DFT results

Ir1 Nb1 Ta1 Ti1 (F-43m, cubic) / PBEsol / compression modulus 228 GPa
Heusler MnCo2Ge, As-for-Mn substitution, 25% As / AM05 / DOS near E_F (about ±0.4 eV) 0.562 states/eV per atom / electron spin polarization in an energy window around E_F 4.08 % / total spin magnetic moment of the cell 18.01 μB / largest single-site spin moment (m_max) 3.108 μB
P8 Sc3 Y5 (R-3m, rhombohedral) / optPBE-vdW / formation energy from the elements -1.65 eV/atom
Au1 Ir1 Ti4 (P4/mmm, tetragonal), (110) surface, 4.3 Å film / r2SCAN+SOC (remark: doubtful: it includes the strain energy of another functional's geometry) / γ_surf 2.08 J/m^2
Bi1 Ge3 Sc8 Te4 (R-3m, rhombohedral), Si-for-Ge substitution, 1 in 6 / PET-OMAD-S (machine-learned potential) / ΔE_sub 0.39 eV
Hg2 S2 Se1 Zn1 (Cm, monoclinic), Te-for-S substitution (site 4 of 4), 1 in 12 / MS1 (remark: doubtful: it includes the strain energy of another functional's geometry) / ΔE_sub 0.35 eV
Ag1 Al1 Zr1 (P63/mmc, hexagonal), (11-20) surface, 4.5 Å film / PBEsol / calculated band-gap energy 0.00 eV
ordered PdSe0.25S1.75 (P3m1, trigonal) / vdW-DF3-opt1 (remark: doubtful: it includes the strain energy of another functional's geometry) / formation energy from the elements -0.35 eV/atom
Co1 Li2 Mg1 N2 (R3m, rhombohedral) / r2SCAN (remark: not the ground state) / unit-cell parameter a 3.463 angstrom / unit-cell parameter c 16.85 angstrom / density 3.564 g cm⁻³ / average nearest-neighbor distance ⟨d_NN⟩ 2.057 angstrom / average nearest-neighbor distance around Mg (CN = 10) 2.350 angstrom
In1 Mg1 Sc2 (Pmmm, orthorhombic) / PBEsol / atomic volume 22.0 Å³/atom
Pd2 Sc1 Y1, (110)-oriented slab, about 7 Å thick, with Ni for the outermost Pd / WC / work function Φ 2.80 eV
S1 Sb1 Ti2 (R3m, rhombohedral), neutral interstitial O, 52-atom cell, from the pure elements / r2SCAN+D3(BJ)-ATM / defect formation enthalpy ΔH_f -1.90 eV